Task: estimate the r2SCAN+rVV10 result for the reaction H* → H(g) (desorption of a radical) at a surface As atom on otherwise clean GaAs(001)-c(4×4)β (a neighbouring As bears nothing, the dimer is the middle one of its block, 1.28 nm² cell) (remark: not checked against measurements; includes a rearrangement of the surface; the surface rearranged as it relaxed).
Answer: desorption energy 1.74 eV

Q: What does RPBE//r2SCAN+rVV10 give for the reaction Ga(CH3)2* → GaCH3* + CH3(g) (desorption of a radical) at a surface P atom on otherwise unpassivated InP(110) surface (1.47 nm² cell) (remark: not checked against measurements; includes a rearrangement of the surface)?
A: The desorption energy is 2.10 eV.

Q: What does HSE06-D3(BJ)//r2SCAN+rVV10 give for the reaction C2H5* → C2H5(g) (desorption of a radical) at a surface N adatom on otherwise H-covered GaN(0001)-2×2 with N adatoms (a neighbouring Ga bears H, 1.05 nm² cell) (remark: not checked against measurements)?
A: The desorption energy is 4.06 eV.

Q: What does RPBE//r2SCAN+rVV10 give for the reaction H* → H(g) (desorption of a radical) at a surface Ga atom on otherwise clean (2×4)-reconstructed (001) surface of GaP with mixed dimers (a neighbouring P bears nothing, 2.36 nm² cell) (remark: not checked against measurements)?
A: The desorption energy is 1.54 eV.

Task: estimate the ωB97M-V//r2SCAN+rVV10 result for the reaction CH3* → CH3(g) (desorption of a radical) at a surface Si atom on otherwise H-covered 4H-SiC(0001) (a neighbouring Si bears H, 0.98 nm² cell) (remark: not checked against measurements).
Answer: desorption energy 4.22 eV

Task: estimate the HSE06-D3(BJ)//r2SCAN+rVV10 result for the reaction H* → H(g) (desorption of a radical) at a surface P atom on H-covered In0.5Ga0.5P(001)-2×2 (one H on each dimer, 1.28 nm² cell) (remark: not checked against measurements; one random arrangement of the alloy).
Answer: desorption energy 3.38 eV

Q: What does HSE06-D3(BJ)//r2SCAN+rVV10 give for the reaction CH3* → CH3(g) (desorption of a radical) at a surface Al atom on otherwise unpassivated AlAs(110) surface (a neighbouring As bears nothing, 1.36 nm² cell) (remark: not checked against measurements)?
A: The desorption energy is 1.59 eV.

Task: estimate the HSE06-D3(BJ)//r2SCAN+rVV10 result for the reaction Cl* → Cl(g) (desorption of a radical) at a surface C atom at a step's edge on otherwise hydrogen-covered (0001) face of 4H-SiC with bilayer steps (a neighbouring C bears H, 2.62 nm² cell) (remark: not checked against measurements).
Answer: desorption energy 3.31 eV